First-principles data

When orthorhombic La$_{5}$Ni$_{6}$In$_{11}$ [Cmmm] (relaxed using the r2SCAN functional, c the shortest axis and b the longest) is calculated with hybrid DFT (HSE06), the areal ballistic conductance for transport normal to the (111) plane is 0.233 ×10¹⁵ S/m².
We ran LAK on TiNiSi-type LaPtSn [Pnma] (r2SCAN cell and atomic positions, with c > a > b) and found that its areal ballistic conductance for transport normal to the (001) plane is 0.282 ×10¹⁵ S/m², its areal ballistic conductance for transport normal to the (100) plane is 0.277 ×10¹⁵ S/m², its areal ballistic conductance for transport normal to the (010) plane is 0.481 ×10¹⁵ S/m², its areal ballistic conductance for transport normal to the (110) plane is 0.430 ×10¹⁵ S/m², its areal ballistic conductance for transport normal to the (101) plane is 0.287 ×10¹⁵ S/m² and its areal ballistic conductance for transport normal to the (011) plane is 0.447 ×10¹⁵ S/m².
We ran DFT (r2SCAN) on tetragonal CaPd$_{2}$Si$_{2}$ [I4/mmm] (geometry optimized at the r²SCAN level) and found that its areal ballistic conductance for transport normal to the (001) plane is 0.619 ×10¹⁵ S/m², its areal ballistic conductance for transport normal to the (100) plane is 0.680 ×10¹⁵ S/m², its areal ballistic conductance for transport normal to the (110) plane is 0.665 ×10¹⁵ S/m², its areal ballistic conductance for transport normal to the (101) plane is 0.682 ×10¹⁵ S/m² and its areal ballistic conductance for transport normal to the (111) plane is 0.678 ×10¹⁵ S/m².
We ran RPBE on hexagonal Ru$_{2}$B$_{3}$ [P6$_{3}$/mmc] (remark: not checked against measurements) and found that its areal ballistic conductance for transport normal to the (0001) plane is 0.345 ×10¹⁵ S/m², its areal ballistic conductance for transport normal to the (10$\bar{1}$0) plane is 0.497 ×10¹⁵ S/m², its areal ballistic conductance for transport normal to the (11$\bar{2}$0) plane is 0.529 ×10¹⁵ S/m², its areal ballistic conductance for transport normal to the (10$\bar{1}$1) plane is 0.509 ×10¹⁵ S/m² and its direction-averaged specific Sharvin conductance is 0.500 ×10¹⁵ S/m².
We ran hybrid DFT (HSE06) on ZrNbP [Pnma] (r2SCAN structure, axes b < a < c) and found that its areal ballistic conductance for transport normal to the (111) plane is 0.341 ×10¹⁵ S/m².
When Y2Ni2In [Cmmm] (r2SCAN structure, axes c < a < b) is calculated with DFT (r2SCAN), the areal ballistic conductance for transport normal to the (111) plane is 0.624 ×10¹⁵ S/m².
When ZrPdGe [Pnma] (r2SCAN structure, axes b < a < c) is calculated with LAK (remark: its Fermi surface is small, so slight doping could change this greatly), the areal ballistic conductance for transport normal to the (001) plane is 0.0349 ×10¹⁵ S/m², the areal ballistic conductance for transport normal to the (100) plane is 0.0342 ×10¹⁵ S/m², the areal ballistic conductance for transport normal to the (010) plane is 0.0491 ×10¹⁵ S/m², the areal ballistic conductance for transport normal to the (110) plane is 0.0470 ×10¹⁵ S/m², the areal ballistic conductance for transport normal to the (101) plane is 0.0350 ×10¹⁵ S/m² and the areal ballistic conductance for transport normal to the (011) plane is 0.0464 ×10¹⁵ S/m².
We ran DFT (PBEsol) on CaRu2Ge2 [I4/mmm] (r2SCAN structure) and found that its areal ballistic conductance for transport normal to the (001) plane is 0.195 ×10¹⁵ S/m², its areal ballistic conductance for transport normal to the (100) plane is 0.380 ×10¹⁵ S/m², its areal ballistic conductance for transport normal to the (110) plane is 0.372 ×10¹⁵ S/m², its areal ballistic conductance for transport normal to the (101) plane is 0.371 ×10¹⁵ S/m² and its areal ballistic conductance for transport normal to the (111) plane is 0.369 ×10¹⁵ S/m².